Calculated properties

| compound | system | functional | remark | electric quadrupole coupling constant C_Q of the O-17 nucleus [MHz] |
|---|---|---|---|---|
| amorphous InGaZnO4 of low density (4.75 g/cm³) | O atom (bonded to 1 In and 3 Zn at 1.95 to 2.06 Å), defect-free, quenched sample 3 | r2SCAN with semicore states | such values missed their lab check; a learned potential made the glass | -2.59 |